DFT results

HSE06 gives Cr_Zn in zinc oxide (ZnO) (charge +1, spin 3/2, about Cs symmetry, nucleus: Cr with 4 O at 1.88 to 1.92 Å, part of the defect and with the most spin) (remark: not checked against measurements) a ⁵³Cr quadrupole coupling constant of -26.6 MHz and an EFG asymmetry parameter η of 0.60.
TASK gives interstitial carbon near the 4H-SiC(0001)/Al2O3 interface (Al2O3/4H-SiC(0001) Si-face interface 1, 3.1 Å into the amorphous Al2O3, neighbours 1 Al, 2 O at q = +2 and 4 Al at q = -4) (remark: one site in one model; includes a wider rearrangement of the stack; the defect moves or rebonds away from this site; its depth differs with its charge; the same calculation in HSE06 missed its lab check) a (0/-3) charge transition level above the VBM of 4H-SiC of 1.31 eV.
harmonic transition-state theory on rev-vdW-DF2 predicts that the dissociation of SiBr3N(CH3)2* into SiBr2N(CH3)2* and Br* on the Si-terminated HfSi(210) surface (lattice parameters b < c < a) (remark: this method missed its lab check on barriers; a bond is so stretched that an adsorbate may be little more than its pieces; the saddle is mainly another motion than the bond's breaking) has a log10 of the reverse rate constant in s⁻¹ at 300 °C, per site at unit coverages of -4.9.
r²SCAN+rVV10 + harmonic transition-state theory on rescaled r²SCAN geometries and vibrations predicts that P_i diffusion in cubic trinickel aluminide (Ni3Al) (Pm-3m) (P kicks out Ni and occupies its site during migration, P_PH3 = P_H2 = 1 bar, extrapolated from infinite dilution, ignoring compound phases) (remark: not checked against measurements; run without spin, though r2SCAN would give the crystal moments; beyond the dilute limit, so only a formal value) has a log₁₀[Φ/(atoms m⁻¹ s⁻¹)] at 800 °C of 13.9.
r²SCAN predicts that the (1 1 0) facet of tetragonal diplatinum silicide (Pt2Si) (I4/mmm) (16.7 Å thick slab, stepped cut, 5.58 × 5.96 Å surface cell) has a work function Φ of 5.1 eV. Experimentally, Pt2Si (I4/mmm) has a work function of 5.6 eV (approximate mid-value of reported values).
r²SCAN+rVV10 gives the band of the C-H stretch of CH3 bonded to N (one mode per cell) at the reacting site after the step Hf(NMe2)4 → Hf(NMe2)3* + NMe2* on clean GaN(10-10) slab (in-plane cell area of 1.0 nm²) (remark: not checked against measurements; the product may have lower forms) an integrated IR absorption intensity per cell, polarised along the surface normal of 0.0 km/mol.
HSE06 predicts that Ta_Hf in polar orthorhombic hafnium oxide (Pca21) (charge -1, spin 1, about C1 symmetry, nucleus: Ta with 7 O at 2.12 to 2.31 Å, part of the defect and with the most spin) (remark: transition-metal guests' couplings missed their lab check; the electron may be partly the host's own; the orbital term is left out, and may be large; the isotropic part lacks core polarization; in a test radical the isotropic part was over 25% off the all-electron value) has an axial component b of the ¹⁸¹Ta hyperfine tensor (A∥ = A_iso + 2b) of 16.1 MHz.
optB88-vdW//rev-vdW-DF2 gives the surface reaction of adsorbed WOF4 with adsorbed H, giving adsorbed WOF3 and HF, on Si-terminated tetragonal WSi2(112) carrying 7.2 pre-adsorbed H per nm² (in-plane cell area 1.24 nm²) (remark: the same calculation in rev-vdW-DF2 missed its lab check on clean surfaces' barriers; it binds differently on the clean surface) a ΔE_TS relative to the clean surface (gas-phase reference for both) of 0.21 eV.